Computed values

crystal; space group; functional; remark; heat of formation [eV/atom]
ordered ZnPbAs1.5P0.5; C2, monoclinic; HSE06; doubtful: it includes the strain energy of another functional's geometry; -0.09
La2CuAu3Sb4; P-4m2, tetragonal; PBEsol; -; -0.51
ordered Mg0.25Hg0.75Te; P-43m, cubic; MACE-MPA-0 (machine-learned potential); -; -0.36
CaNbO2; R-3m, rhombohedral; PBEsol; -; -2.33
D022 niobium trialuminide; -; PBEsol; -; -0.43
Ti3NbSe8; P-6m2, hexagonal; HSE06+D3(BJ); doubtful: it includes the strain energy of another functional's geometry; -1.10
SrMg2Zn6; Immm; PBEsol; -; -0.08
ordered Sb2Se1.5Te1.5; R-3m, rhombohedral; SevenNet-0 (machine-learned potential); doubtful: it includes the strain energy of another functional's geometry; -0.21